K2 Li1 O9 Sb3 (C2/c) by r2SCAN -> density 4.65 g cm⁻³, formation energy ΔEcp relative to the most competing phases 62 meV/atom, cohesive energy Ec 4.15 eV atom⁻¹
Au1 La1 S1 (P4/nmm) by r2SCAN+rVV10 -> density 8.68 g cm⁻³, formation energy ΔEcp relative to the most competing phases 59 meV/atom, cohesive energy Ec 5.39 eV atom⁻¹, electronic DOS g(EF) 0.28 per eV per atom
O3 Os1 Tl1 (P6₃/mmc) by r2SCAN -> density 10.52 g cm⁻³, formation energy ΔEcp relative to the most competing phases 82 meV/atom, cohesive energy Ec 4.73 eV atom⁻¹
beryllium telluride (F-43m) by r2SCAN+rVV10 -> density 5.06 g cm⁻³, formation energy ΔEcp relative to the most competing phases -461 meV/atom, cohesive energy Ec 3.66 eV atom⁻¹ [experimental value: density = 5.09 g/cm³ (zincblende, calculated density), cohesive energy = 661 kJ/mol, or 3.43 eV per atom (heats of formation)]
Be1 Fe3 Ti1 W1 (P6₃mc) by PBEsol -> density 9.80 g cm⁻³, formation energy ΔEcp relative to the most competing phases 27 meV/atom, electronic DOS g(EF) 0.96 per eV per atom
Co3 Ti1 (I4/mmm) by r2SCAN -> density 7.88 g cm⁻³, formation energy ΔEcp relative to the most competing phases 75 meV/atom, cohesive energy Ec 4.85 eV atom⁻¹, electronic DOS g(EF) 0.82 per eV per atom
Ga1 Na1 Sn7 (P-43m) by r2SCAN+rVV10 -> density 5.50 g cm⁻³, formation energy ΔEcp relative to the most competing phases 22 meV/atom, cohesive energy Ec 3.23 eV atom⁻¹, electronic DOS g(EF) 0.02 per eV per atom
Ge1 O4 Ru1 (P2₁/c) by r2SCAN -> density 6.61 g cm⁻³, formation energy ΔEcp relative to the most competing phases 7 meV/atom, cohesive energy Ec 5.09 eV atom⁻¹